Computed values

* Ge2PBr, freestanding sheet: GGA-PBE ionisation energy 5.1 eV
* rhombohedral Li3ZnSn (space group R3m), (11-20) face, 4.6 Å thick layer: GGA-PBE vacuum work function 3.5 eV
* hexagonal HfC (space group P6_3mc), nitrogen replacing carbon (N_C) (site 2 of 2), site fraction 1/16: GGA-PBE (remark: doubtful) M_tot per cell 0.267 μB, maximum spin magnetic moment on a single atom 0.012 μB
* tetragonal Ga8P5N3 (space group I-4m2): PET-MAD-S 1.6+D3(BJ) (machine-learned potential) mean atomic volume 16 Å^3/atom
* orthorhombic TiSi (space group Cmmm), (100) face, 3.6 Å thick layer: GGA-PBEsol mean NN distance 2.654 Å, film thickness t from the outermost nuclear positions 2.004 Å, closest atom–atom distance 2.654 Å
* khatyrkite (Al2Cu), (101) face, 9.4 Å thick layer: GGA-PBEsol mean NN distance 2.489 Å, film thickness t from the outermost nuclear positions 8.067 Å, closest atom–atom distance 2.422 Å
* rocksalt TiN, (001) face, 8.5 Å thick layer: GGA-PBE mean NN distance 2.053 Å, film thickness t from the outermost nuclear positions 6.465 Å, closest atom–atom distance 1.981 Å
* Mg4SiGe3N8 (space group P1): GGA-PBEsol calculated bandgap 2.9 eV
* tetragonal Cu2CdTiS4 (space group I-42m), (100) face, 8.2 Å thick layer: r²SCAN (remark: doubtful: it includes the strain energy of another functional's geometry) surface formation energy 0.9 J/m^2
* hexagonal TaN (space group P6_3/mmc), (10-10) face, 5.1 Å thick layer: GGA-PBEsol mean NN distance 2.107 Å, film thickness t from the outermost nuclear positions 3.640 Å, closest atom–atom distance 2.094 Å
* cubic TiSiO4 (space group F-43m), fluorine replacing oxygen (F_O), 25% F doping: GGA-PBEsol M_tot per cell 1 μB
* orthorhombic HfZr2N3 (space group Immm), (001) face, 14.6 Å thick layer: GGA-PBE density of states N(E) averaged over approximately E_F ± 0.2 eV 0.402 states/eV per atom
* C40 VSi2 (space group P6_422), (0001) face, 12.6 Å thick layer: DFT-LDA density of states N(E) averaged over approximately E_F ± 0.2 eV 0.788 states/eV per atom, spin polarization around the Fermi energy -1.64 %, maximum spin magnetic moment on a single atom 0.452 μB
* CsFe2As2 (space group I4/mmm), (101) surface, 10.8 Å film: GGA-PBEsol surface formation energy 0.9 J/m^2
* monoclinic GeSiO4 (space group P2_1/c), (001) face, 7.0 Å thick layer: MACE-MPA-0+D3(BJ) (machine-learned potential) surface formation energy 2.0 J/m^2
* trigonal Ce2YO3 (space group P-3m1), hafnium replacing yttrium (Hf_Y), site fraction 1/4: r²SCAN (remark: doubtful) density of states N(E) averaged over approximately E_F ± 0.4 eV 1.133 states/eV per atom
* B2 CoFe (space group Pm-3m), (110) surface, 8.0 Å film: GGA-PBE density of states N(E) averaged over approximately E_F ± 0.2 eV 0.663 states/eV per atom, spin polarization around the Fermi energy -56.88 %, maximum spin magnetic moment on a single atom 2.899 μB
* PtNiSi2 (space group Pmn21): GGA-PBEsol (remark: doubtful) N(E_F) 0.250 states/eV per atom
* trigonal Ga5AlP4As2 (space group P3m1), neutral gallium antisite on the phosphorus site (Ga_P) (site 4 of 4), 36-atom host supercell, chemical potentials taken from the elemental phases: PW91 (remark: doubtful: it includes the strain energy of another functional's geometry) defect formation energy 1.4 eV
* cubic InGa3Sb4 (space group P-43m): WC G_H 25.72 GPa, E_VRH 65.73 GPa, ω_max(Γ) of the simulation cell 212.8 1/cm, energy of mixing ΔE_mix (reference states: InSb and GaSb, both in space group F-43m) 12.22 meV atom⁻¹, Poisson's ratio (Hill) 0.278, calculated Vickers hardness (empirical relation) 3.884 GPa
* cubic NbO (space group Pm-3m), neutral hydrogen interstitial defect (H_i), 24 atoms per supercell: r²SCAN+rVV10 density of states N(E) averaged over approximately E_F ± 0.4 eV 0.345 states/eV per atom
* rhombohedral AlInB2O6 (space group R-3): MACE-MPA-0 (machine-learned potential) transverse sound velocity v_t of the polycrystalline aggregate 4.652 km/s, Debye temperature derived from elastic moduli 729.6 K
* marcasite-type CuSe2, (010) face, 12.5 Å thick layer: r²SCAN density of states N(E) averaged over approximately E_F ± 0.2 eV 0.512 states/eV per atom
* InAlPAs (space group R3m), (11-20) surface, 8.2 Å film: GGA-PBEsol CBM depth below vacuum 4.1 eV
* vulcanite (CuTe) (space group Pmmn), freestanding sheet, 2-layer: vdW-DF-cx calculated bandgap 0.0 eV
* B4 MgSe, (10-10) face, 18.3 Å thick layer: GGA-PBEsol mean NN distance 2.537 Å, film thickness t from the outermost nuclear positions 16.23 Å, closest atom–atom distance 2.448 Å
* cristobalite-type BPO4 (space group I-4), Ge substituting for B, 1 in 5: vdW-DF-cx M_tot per cell 1 μB, maximum spin magnetic moment on a single atom 0.316 μB
* trigonal Ca3Ag3PAs2 (space group P3), neutral arsenic vacancy (V_As) (next to 3 Ag and 6 Ca), 27-atom host supercell, chemical potentials taken from the elemental phases: PBE+D3 (remark: doubtful: it includes the strain energy of another functional's geometry) defect formation energy 3.5 eV
* monoclinic InAlSe3 (space group Cc): r²SCAN+D3(BJ) (remark: doubtful: it includes the strain energy of another functional's geometry) ΔE_f -0.8 eV per atom
* γ-CuI: r²SCAN a-axis lattice constant 6.018 Å [experiment: a = 6.043 Å (sphalerite, 298 K)]
* monoclinic GaAlPSb (space group Cm), neutral phosphorus antisite on the antimony site (P_Sb), (10-10) biaxial strain ε = -1.5% (indexed on the ordered crystal's axes), 36 atoms per cell, elemental reference states: PBEsol+D3 (remark: doubtful: it includes the strain energy of another functional's geometry) defect formation energy -0.9 eV
* tetragonal ScCu2 (space group I4/mmm), silver replacing copper (Ag_Cu), site fraction 1/18: GGA-PBE a-axis lattice constant 3.327 Å, length of lattice vector c 8.427 Å, ⟨d_NN⟩ (dopant site, 10-fold coordination) 2.789 Å, ΔV_atom/V_atom 1.480 %